Calculated properties

* trigonal La$_{2}$AgIn$_{3}$ [P3m1, trigonal], at 6 gigapascals: HSE06 lowest optical phonon at the zone centre (negative if imaginary) 87.82 cm⁻¹
* BiAs3S2Te4 [R3m], on the lattice of BiSb3S2Te4: HISS computed smallest direct gap 0.719 eV